Calculated properties

| Formula | Space group | Case | Method | Remark | Result |
|---|---|---|---|---|---|
| monoclinic HfO2, space group P21/c, with Gd on 6.25% and Nb on 6.25% of cation sites | - | cell and ions relaxed to zero stress, single Hf28Gd2Nb2O64 SQS cell | PBEsol | not checked against measurements | shortest lattice parameter of the pseudocubic cell 5.111 Å; second-longest pseudocubic lattice parameter 5.194 Å; longest pseudocubic lattice parameter 5.282 Å |
| solution-phase reaction H2O + GeH2(GeH3)2 → GeH4 + GeH2(OH)(GeH3) (solvent: water) | - | undissociated species, c = 1 mol/L, pure H2O as implicit solvent only | ωB97M-V/C-PCM//B3LYP-D4 | checked against only a few measurements | change in Gibbs energy on reaction at 25 °C 9.5 kJ/mol |
| cubic Al | Fm-3m, cubic | N interstitial at the (1/2)⟨110⟩ dislocation of 60° character, Burgers vector b = 1/2⟨110⟩, ξ = ⟨110⟩, glide on (111), linear defect density of 1 per 8.5 Å | PBEsol | - | nearest-neighbor distance of N at the dislocation core 1.88 Å; Löwdin charge on N at the dislocation core -0.92 e; core-centre distance of the minimum-energy site 1.9 Å; percentage excess in Voronoi volume at its preferred site in the pristine core 5.5 % |
| bare Mo(110) | - | (benzene)(1,3-cyclohexadiene)ruthenium adsorbed, 1.12 nm² cell | r2SCAN+rVV10 | crowded by its periodic images; the adsorbed molecule has a nearly broken bond | minimum Ru(molecule)–Mo(surface) distance 2.45 Å; minimum C(molecule)–Mo(surface) distance 2.17 Å; maximum adsorption-induced Ru–C bond stretching in the molecule 68 %; net molecular charge in the adsorbed state (Bader partitioning) -1.86 e |
| reaction MoCp2* + H* → Mo(Cp)* + CpH* on Mo/Si-terminated tetragonal MoSi2(110) | - | - | harmonic transition-state theory on rev-vdW-DF2 | this method missed its lab check on barriers; the saddle is only one stage's, and another may be higher; DFT didn't follow the whole path | log10 of the forward rate constant in s⁻¹ at 200 °C, per site at unit coverages -3.0; log10 of the forward rate constant in s⁻¹ at 300 °C, per site at unit coverages -0.2; log10 of the forward rate constant in s⁻¹ at 400 °C, per site at unit coverages 1.8; base-10 logarithm of the per-site reverse rate constant in s⁻¹ at 300 °C and unit coverages -1.2 |
| reaction of adsorbed Al(CH3)2 with adsorbed Ti(CH3)Cl3 to give adsorbed Al(CH3)2Cl and adsorbed Ti(CH3)Cl2 on Al-terminated γ-TiAl(110) | - | - | harmonic transition-state theory on rev-vdW-DF2 | this method missed its lab check on barriers; only an estimate, as no saddle converged | log10 of the forward rate constant in s⁻¹ at 200 °C, per site at unit coverages 7.6; log10 of the forward rate constant in s⁻¹ at 300 °C, per site at unit coverages 8.4; log10 of the forward rate constant in s⁻¹ at 400 °C, per site at unit coverages 8.9; base-10 logarithm of the per-site reverse rate constant in s⁻¹ at 300 °C and unit coverages 9.5 |
| organosilicate glass (SiCOH) with CH2 as a quarter of its bridges (modelled as Si32C16O48H32) | - | one NH3 molecule, at one cell's lowest site, centred 2.35 Å from the nearest atom of the undisturbed glass, closest contact H to O 2.16 Å | r2SCAN on r2SCAN+rVV10 geometries | not checked against measurements; the glass is a bond-switching model | ΔE_sol (free gas → dissolved state, negative if exothermic) -0.30 eV |
| gas-phase reaction BH2I → BH2 + I | - | - | a collision-limit estimate on ωB97M(2)//PBE0-D3(BJ) with Lindemann falloff | not checked against measurements | log10(k_max / s⁻¹) at 300 °C in 100 Pa N2, with k_max an upper bound on the rate constant -21.2 |
| V_O in amorphous In-Ga-Zn-O (In:Ga:Zn = 2:1:1 at. ratio) | - | - | r2SCAN | a learned potential made the glass; not checked against measurements | sample-to-sample standard deviation of the long-range migration barrier out of the deepest site, charge state +2 0.20 eV |
| unsupported (100) slab of rutile SnO2 (space group P42/mnm) containing 6 cation layers | - | 2×1 cell, with 1 × (O replaced by 2 F) on each face per 30 Å² cell | r2SCAN+rVV10 | not checked against measurements | avg. bond length (cation layer no. 1 from the surface, top/bottom avg.) 2.031 Å; avg. bond length (cation layer no. 2 from the surface, top/bottom avg.) 2.060 Å; avg. bond length (cation layer no. 3 from the surface, top/bottom avg.) 2.061 Å |
| a-InGaZnO (In:Ga:Zn = 2:2:1) | - | O atom (bonded to 1 In, 2 Ga and 1 Zn; 3.07 Å from the defect) at interstitial H (charge -1; as H on metal; nearest metals Zn at 1.6 Å, In at 2.3 Å, In at 2.6 Å, Ga at 3.4 Å and In at 3.6 Å) | r2SCAN | such values missed their lab check; a learned potential made the glass; usually not the lowest form at this charge | nuclear quadrupole coupling constant C_Q of ¹⁷O 3.14 MHz; asymmetry parameter of the nuclear quadrupole interaction 0.77 |
| low-density a-InGaZnO4 (ρ = 4.75 g/cm³) | - | O atom (bonded to 1 In, 1 Ga and 1 Zn; to 1 In, 1 Ga and 2 Zn without the defect; 1.49 Å from the defect) at an O vacancy holding one H (charge +1; as H on metal; the missing O was bonded to 2 In and 1 Ga; nearest metals Ga at 1.9 Å, In at 2.4 Å, In at 2.9 Å, Zn at 3.3 Å and Zn at 4.0 Å) | r2SCAN | not checked against measurements; a learned potential made the glass; without the cell's charged background, about 0.2 eV higher per unit of positive charge; with the core hole its sign may differ | initial-state ΔBE(O 1s) vs. the O mean in the defect-free film 0.20 eV; initial-state O 1s core-level binding energy shift relative to the same atom in the defect-free structure 0.35 eV |
| SiH3CH3* dissociation to SiH2CH3* + H* at the (0001) surface of ruthenium | - | - | harmonic transition-state theory on RPBE//rev-vdW-DF2 | a bond is so stretched that an adsorbate may be little more than its pieces; it probably has a faster way to split; no saddle was found on the path; a reactant or product has no intact minimum | base-10 logarithm of the per-site reverse rate constant in s⁻¹ at 300 °C and unit coverages 3.7 |
| [AsO2(HO2)2]− in water | - | distorted tetrahedral, singlet, ligand bound by 2 O, protonated at O ×2; ligand, in any protonation state: peroxide | B3LYP-D4/C-PCM with no outer waters | - | bond distance R(As–O) to the ligand 1.831 Å; length of the terminal As–oxo bond 1.648 Å |
| HfO2 on SiO2 on Si(110) | - | Si dangling bond (backed by three Si, a centre of the Pb family) near the interface, 0.7 Å into the Si from interface 1, the upper (110) face of Si against SiO2, total charge 0, reaction: Si• + H2 → Si-H + H | LC-ωPBE | one path at one site in one model; an end point may not be fully relaxed; the same calculation in HSE06 missed its lab check | activation energy of the forward reaction 0.91 eV; reverse activation energy 0.11 eV; energy change of the reaction (products minus reactants) 0.79 eV |
| 4H-SiC | - | substitutional iridium on the silicon site (IrSi), 4H, hexagonal silicon site, +1 charge state, defect density 1e20 cm⁻³, electron-phonon scattering neglected, isotropic average | HSE06 (partly with r2SCAN force constants) + T-matrix and Boltzmann transport | the same calculation in r2SCAN missed its lab check on dopants that give free carriers; from a small supercell, whose images affect the defect strongly | κL (300 K, defect mass perturbation only) 143 W m-1 K-1 |